With MS2, we obtain for a two-dimensional (2D) nanosheet of monoclinic HfSnS2Se2 (space group P2/m) (4 monolayers) a work function of 6.1 eV.